First-principles data

Formula & Space group & Theory & Remark & Formation enthalpy [eV atom⁻¹] \\
\hline
Co$_4$Ir$_2$V$_3$Ta & Cmmm & GGA-PBEsol & - & -0.31 \\
W$_3$TaSi$_8$ & C2/m & GGA-PBEsol & - & -0.46 \\
Sn$_3$InNi$_2$ & Pn$\bar{3}$m & AM05 & doubtful: it includes the strain energy of another functional's geometry & -0.24 \\
Be$_2$Hg$_2$MgTe$_5$ & Imm2 & SCAN & doubtful: it includes the strain energy of another functional's geometry & -0.38 \\